Ba$_2$GeO$_2$S$_2$(010) in P2$_1$/m, #11, slab thickness = 9.2 Å / DFT (PBEsol) / electron affinity (EA): 2.80 eV
R-Nb$_2$O$_5$(010) in C2/m, #12, slab thickness = 7.6 Å / HSE03 / electron affinity (EA): 3.57 eV; vs expt.: Nb2O5 (phase not stated): electron affinity 4.25 eV (from conduction band minimum versus vacuum)
ordered HfS$_{1.2}$Se$_{0.8}$ in C2/m, #12, 2D sheet, 2-layer / HISS / electron affinity (EA): 4.90 eV
In3Al2AsSb4 in C2, (100) surface, 9.9 Å film / DFT (PBEsol) / electron affinity (EA): 3.99 eV